formula & theory & remark & result \\
\hline
Zr₉S₂(001) [I4₁/amd] deposited on TiN(100) [Fm3̄m] & r2SCAN+rVV10 & - & W_sep 2.86 J m⁻²; shortest distance across the interface 2.16 Å; ΔΦ (Zr₉S₂ relative to TiN) 0.822 eV \\
Fddd TiGe2(001) on P21/c As2Se3(010) & r2SCAN+rVV10 & this method failed a lab check: work of separation & W_sep 0.965 J m⁻² \\
SnO(001) [P4/nmm] deposited on AlP(110) [F4̄3m], coincidence cell 2 & r2SCAN+rVV10 & - & W_sep 0.568 J m⁻²; shortest distance across the interface 2.75 Å; interfacial dipole -0.860 eV \\
P63/m LaBr3(10-10) on P4mm BaTiO3(210) & r2SCAN+rVV10 & - & W_sep 0.932 J m⁻²; shortest distance across the interface 2.25 Å; interfacial dipole 3.31 eV \\
F-43m ScPtSb(110) on Pm-3m TlCl(110) & r2SCAN+rVV10 & - & W_sep 1.01 J m⁻²; shortest distance across the interface 2.48 Å; interfacial dipole 0.382 eV \\
LaTaO₄(001) [P2₁/c] deposited on NiF₂(100) [P4₂/mnm] & r2SCAN+rVV10 & - & W_sep 1.52 J m⁻²; shortest distance across the interface 1.94 Å; interfacial dipole -3.10 eV \\
Fm-3m MgSe(100) on I-42d CuGaS2(110) & r2SCAN+rVV10 & - & W_sep 0.579 J m⁻²; shortest distance across the interface 2.45 Å; interfacial dipole -1.31 eV \\
CaI₂(0001) [P3̄m1] deposited on RbLaSe₂(0001) [R3̄m] & r2SCAN+rVV10 & - & W_sep 0.151 J m⁻²; shortest distance across the interface 3.82 Å; interfacial dipole 0.664 eV \\
In(101) [I4/mmm] deposited on PrPt₂(111) [Fd3̄m] & r2SCAN+rVV10 & - & W_sep 2.26 J m⁻²; shortest distance across the interface 2.78 Å; ΔΦ (In relative to PrPt₂) -0.0640 eV \\
BeTe(110) [F4̄3m] deposited on Cu₃VSe₄(110) [P4̄3m] & r2SCAN+rVV10 & - & W_sep 0.700 J m⁻²; shortest distance across the interface 2.32 Å; interfacial dipole 0.399 eV \\
Si(110) [Fd3̄m] deposited on AlInP₂(100) [P4̄m2] [zincblende (110)], coincidence cell 3 & r2SCAN+rVV10 & - & W_sep 2.52 J m⁻²; shortest distance across the interface 2.29 Å; interfacial dipole 0.322 eV \\
Fm-3m Cu(100) on Pm-3m K3OI(100) & r2SCAN+rVV10 & this method failed a lab check: work of separation & W_sep 1.05 J m⁻² \\
InAs(110) [F4̄3m] deposited on ZnS(110) [F4̄3m] & r2SCAN+rVV10 & - & W_sep 0.384 J m⁻²; shortest distance across the interface 2.33 Å; interfacial dipole -0.214 eV \\
AlInP₂(112) [P4̄m2] [zincblende (110)] deposited on Li₂S(110) [Fm3̄m] & r2SCAN+rVV10 & - & W_sep 1.35 J m⁻²; shortest distance across the interface 2.37 Å; interfacial dipole 1.35 eV \\
ZrO₂(100) [Pca2₁] deposited on HfO₂(010) [Pbca] & r2SCAN+rVV10 & - & W_sep 3.64 J m⁻²; shortest distance across the interface 2.01 Å; interfacial dipole 0.237 eV \\
BiOBr(001) [P4/nmm] deposited on ZrMo₂O₈(001) [C2/c] & r2SCAN+rVV10 & - & W_sep 0.267 J m⁻²; shortest distance across the interface 3.04 Å; interfacial dipole -0.111 eV \\
F-43m InP(110) on I-42d CdSnP2(110) & r2SCAN+rVV10 & - & W_sep 1.64 J m⁻²; shortest distance across the interface 2.52 Å; interfacial dipole -0.0417 eV \\
TaB₂(101̄1) [P6/mmm] deposited on YGe(010) [Cmcm], coincidence cell 4 & r2SCAN+rVV10 & - & W_sep 2.29 J m⁻²; shortest distance across the interface 2.15 Å; ΔΦ (TaB₂ relative to YGe) 0.0320 eV \\
RuSi(110) [P2₁3] deposited on AlP(110) [F4̄3m] & r2SCAN+rVV10 & - & W_sep 2.01 J m⁻²; shortest distance across the interface 2.22 Å; interfacial dipole 0.652 eV \\
TiC(100) [Fm3̄m] deposited on MnTe(112̄0) [P6₃/mmc] & r2SCAN+rVV10 & this method failed a lab check: work of separation & W_sep 0.995 J m⁻² \\
Pt₂Ge₃(100) [Pnma] deposited on InGaSb₂(100) [P4̄m2] [zincblende (110)] & r2SCAN+rVV10 & this method failed a lab check: work of separation & W_sep 1.71 J m⁻² \\
Hf(0001) [P6₃/mmc] deposited on Ru(0001) [P6₃/mmc] & r2SCAN+rVV10 & - & W_sep 5.45 J m⁻²; shortest distance across the interface 2.55 Å; ΔΦ (Hf relative to Ru) -0.440 eV \\
ZnGeP₂(100) [I4̄2d] deposited on BaO₂(001) [I4/mmm] & r2SCAN+rVV10 & - & W_sep 1.30 J m⁻²; shortest distance across the interface 1.50 Å; interfacial dipole -0.646 eV \\
LaPd₃(111) [Pm3̄m] deposited on CaTi₂O₄(010) [Cmcm] & r2SCAN+rVV10 & - & W_sep 1.90 J m⁻²; shortest distance across the interface 2.22 Å; ΔΦ (LaPd₃ relative to CaTi₂O₄) -0.343 eV \\